Simulation summary

LiAuS in Fddd; r2SCAN; vib. free energy (50 K) 35 meV/atom; vib. free energy (100 K) 29 meV/atom; vib. free energy (200 K) 8 meV/atom; vib. free energy (298 K) -24 meV/atom; vib. free energy (600 K) -162 meV/atom; vib. free energy (1000 K) -405 meV/atom
spinel germanium nitride; r2SCAN; vib. free energy (50 K) 86 meV/atom; vib. free energy (100 K) 86 meV/atom; vib. free energy (200 K) 81 meV/atom; vib. free energy (298 K) 70 meV/atom; vib. free energy (600 K) 5 meV/atom; vib. free energy (1000 K) -133 meV/atom
CrAsSe4 in C2/m; r2SCAN+rVV10; vib. free energy (50 K) 28 meV/atom; vib. free energy (100 K) 23 meV/atom; vib. free energy (200 K) 2 meV/atom; vib. free energy (298 K) -30 meV/atom; vib. free energy (600 K) -172 meV/atom; vib. free energy (1000 K) -420 meV/atom
Mg3MnO4 in Pmmm; r2SCAN+U; vib. free energy (50 K) 67 meV/atom; vib. free energy (100 K) 67 meV/atom; vib. free energy (200 K) 61 meV/atom; vib. free energy (298 K) 48 meV/atom; vib. free energy (600 K) -27 meV/atom; vib. free energy (1000 K) -183 meV/atom
FeTa2O6 in P42/mnm; r2SCAN+U; vib. free energy (50 K) 66 meV/atom; vib. free energy (100 K) 65 meV/atom; vib. free energy (200 K) 55 meV/atom; vib. free energy (298 K) 38 meV/atom; vib. free energy (600 K) -50 meV/atom; vib. free energy (1000 K) -221 meV/atom
KMgTiCl6 in C2/c; r2SCAN+U+rVV10; vib. free energy (50 K) 32 meV/atom; vib. free energy (100 K) 27 meV/atom; vib. free energy (200 K) 7 meV/atom; vib. free energy (298 K) -24 meV/atom; vib. free energy (600 K) -162 meV/atom; vib. free energy (1000 K) -403 meV/atom
VF3·3H2O in R3m; r2SCAN+U+rVV10; vib. free energy (50 K) 178 meV/atom; vib. free energy (100 K) 177 meV/atom; vib. free energy (200 K) 170 meV/atom; vib. free energy (298 K) 158 meV/atom; vib. free energy (600 K) 95 meV/atom; vib. free energy (1000 K) -31 meV/atom
La2Pt2O5 in P42/m; r2SCAN; vib. free energy (50 K) 56 meV/atom; vib. free energy (100 K) 54 meV/atom; vib. free energy (200 K) 42 meV/atom; vib. free energy (298 K) 22 meV/atom; vib. free energy (600 K) -78 meV/atom; vib. free energy (1000 K) -266 meV/atom
WTeSe in P-3m1; r2SCAN+rVV10; vib. free energy (50 K) 30 meV/atom; vib. free energy (100 K) 26 meV/atom; vib. free energy (200 K) 7 meV/atom; vib. free energy (298 K) -23 meV/atom; vib. free energy (600 K) -158 meV/atom; vib. free energy (1000 K) -397 meV/atom
RbGaS2 in C2/c; r2SCAN+rVV10; vib. free energy (50 K) 33 meV/atom; vib. free energy (100 K) 29 meV/atom; vib. free energy (200 K) 8 meV/atom; vib. free energy (298 K) -23 meV/atom; vib. free energy (600 K) -160 meV/atom; vib. free energy (1000 K) -401 meV/atom
RbSc5Te8 in C2/m; r2SCAN+rVV10; vib. free energy (50 K) 22 meV/atom; vib. free energy (100 K) 16 meV/atom; vib. free energy (200 K) -10 meV/atom; vib. free energy (298 K) -48 meV/atom; vib. free energy (600 K) -207 meV/atom; vib. free energy (1000 K) -478 meV/atom
molybdenum triiodide in P63/mcm; r2SCAN+U+rVV10; vib. free energy (50 K) 18 meV/atom; vib. free energy (100 K) 9 meV/atom; vib. free energy (200 K) -22 meV/atom; vib. free energy (298 K) -65 meV/atom; vib. free energy (600 K) -242 meV/atom; vib. free energy (1000 K) -535 meV/atom
haydeeite (Cu3Mg(OH)6Cl2); r2SCAN+rVV10; vib. free energy (50 K) 145 meV/atom; vib. free energy (100 K) 143 meV/atom; vib. free energy (200 K) 135 meV/atom; vib. free energy (298 K) 122 meV/atom; vib. free energy (600 K) 50 meV/atom; vib. free energy (1000 K) -92 meV/atom
La2CoCrO6 in R-3; r2SCAN+U; vib. free energy (50 K) 62 meV/atom; vib. free energy (100 K) 61 meV/atom; vib. free energy (200 K) 51 meV/atom; vib. free energy (298 K) 34 meV/atom; vib. free energy (600 K) -55 meV/atom; vib. free energy (1000 K) -229 meV/atom
Ba3Fe2SnO9 in P-3m1; r2SCAN+U; vib. free energy (50 K) 50 meV/atom; vib. free energy (100 K) 48 meV/atom; vib. free energy (200 K) 36 meV/atom; vib. free energy (298 K) 15 meV/atom; vib. free energy (600 K) -87 meV/atom; vib. free energy (1000 K) -281 meV/atom
SrPdCd2 in Cmcm; r2SCAN; vib. free energy (50 K) 16 meV/atom; vib. free energy (100 K) 9 meV/atom; vib. free energy (200 K) -22 meV/atom; vib. free energy (298 K) -64 meV/atom; vib. free energy (600 K) -239 meV/atom; vib. free energy (1000 K) -531 meV/atom
strontium zirconium selenide in Pnma; r2SCAN+rVV10; vib. free energy (50 K) 24 meV/atom; vib. free energy (100 K) 19 meV/atom; vib. free energy (200 K) -5 meV/atom; vib. free energy (298 K) -39 meV/atom; vib. free energy (600 K) -190 meV/atom; vib. free energy (1000 K) -450 meV/atom
BaAu2F8 in I-4; r2SCAN; vib. free energy (50 K) 46 meV/atom; vib. free energy (100 K) 41 meV/atom; vib. free energy (200 K) 22 meV/atom; vib. free energy (298 K) -7 meV/atom; vib. free energy (600 K) -134 meV/atom; vib. free energy (1000 K) -359 meV/atom
LaSe2 in P21/c; r2SCAN+rVV10; vib. free energy (50 K) 22 meV/atom; vib. free energy (100 K) 17 meV/atom; vib. free energy (200 K) -7 meV/atom; vib. free energy (298 K) -43 meV/atom; vib. free energy (600 K) -197 meV/atom; vib. free energy (1000 K) -460 meV/atom
Sr3Mg2Cu2As4 in P-3m1; r2SCAN; vib. free energy (50 K) 28 meV/atom; vib. free energy (100 K) 24 meV/atom; vib. free energy (200 K) 3 meV/atom; vib. free energy (298 K) -29 meV/atom; vib. free energy (600 K) -169 meV/atom; vib. free energy (1000 K) -415 meV/atom
Te2SeO7 in Pmn21; r2SCAN+rVV10; vib. free energy (50 K) 68 meV/atom; vib. free energy (100 K) 66 meV/atom; vib. free energy (200 K) 54 meV/atom; vib. free energy (298 K) 35 meV/atom; vib. free energy (600 K) -58 meV/atom; vib. free energy (1000 K) -237 meV/atom
Sr2CrN3 in P-1; r2SCAN; vib. free energy (50 K) 63 meV/atom; vib. free energy (100 K) 61 meV/atom; vib. free energy (200 K) 50 meV/atom; vib. free energy (298 K) 30 meV/atom; vib. free energy (600 K) -65 meV/atom; vib. free energy (1000 K) -248 meV/atom
cesium tetrafluoroarsenate(III) in P21; r2SCAN; vib. free energy (50 K) 40 meV/atom; vib. free energy (100 K) 34 meV/atom; vib. free energy (200 K) 11 meV/atom; vib. free energy (298 K) -21 meV/atom; vib. free energy (600 K) -161 meV/atom; vib. free energy (1000 K) -403 meV/atom
Cu2PdO4 in P-1; r2SCAN; vib. free energy (50 K) 64 meV/atom; vib. free energy (100 K) 62 meV/atom; vib. free energy (200 K) 54 meV/atom; vib. free energy (298 K) 38 meV/atom; vib. free energy (600 K) -47 meV/atom; vib. free energy (1000 K) -216 meV/atom
ordered MgTe0.75S0.25 in Pmm2; r2SCAN+rVV10; vib. free energy (50 K) 32 meV/atom; vib. free energy (100 K) 27 meV/atom; vib. free energy (200 K) 7 meV/atom; vib. free energy (298 K) -24 meV/atom; vib. free energy (600 K) -162 meV/atom; vib. free energy (1000 K) -404 meV/atom
praseodymium indate in Pnma; r2SCAN; vib. free energy (50 K) 54 meV/atom; vib. free energy (100 K) 52 meV/atom; vib. free energy (200 K) 41 meV/atom; vib. free energy (298 K) 21 meV/atom; vib. free energy (600 K) -79 meV/atom; vib. free energy (1000 K) -268 meV/atom
VCoAs in Pnma; r2SCAN; vib. free energy (50 K) 41 meV/atom; vib. free energy (100 K) 40 meV/atom; vib. free energy (200 K) 28 meV/atom; vib. free energy (298 K) 6 meV/atom; vib. free energy (600 K) -103 meV/atom; vib. free energy (1000 K) -305 meV/atom
lithium hydrogen tartrate in P21; r2SCAN+rVV10; vib. free energy (50 K) 184 meV/atom; vib. free energy (100 K) 183 meV/atom; vib. free energy (200 K) 177 meV/atom; vib. free energy (298 K) 167 meV/atom; vib. free energy (600 K) 116 meV/atom; vib. free energy (1000 K) 9 meV/atom
Co(VO)2(PO4)2 in P21/c; r2SCAN+U; vib. free energy (50 K) 90 meV/atom; vib. free energy (100 K) 89 meV/atom; vib. free energy (200 K) 82 meV/atom; vib. free energy (298 K) 70 meV/atom; vib. free energy (600 K) -1 meV/atom; vib. free energy (1000 K) -146 meV/atom
Sr5CaSe6 in C2/m; r2SCAN+rVV10; vib. free energy (50 K) 23 meV/atom; vib. free energy (100 K) 17 meV/atom; vib. free energy (200 K) -6 meV/atom; vib. free energy (298 K) -42 meV/atom; vib. free energy (600 K) -194 meV/atom; vib. free energy (1000 K) -457 meV/atom
Sr6GaRu2O12 in C2/m; r2SCAN; vib. free energy (50 K) 53 meV/atom; vib. free energy (100 K) 51 meV/atom; vib. free energy (200 K) 39 meV/atom; vib. free energy (298 K) 18 meV/atom; vib. free energy (600 K) -83 meV/atom; vib. free energy (1000 K) -275 meV/atom
stannite-type copper zinc silicon selenide; r2SCAN; vib. free energy (50 K) 31 meV/atom; vib. free energy (100 K) 27 meV/atom; vib. free energy (200 K) 7 meV/atom; vib. free energy (298 K) -24 meV/atom; vib. free energy (600 K) -162 meV/atom; vib. free energy (1000 K) -404 meV/atom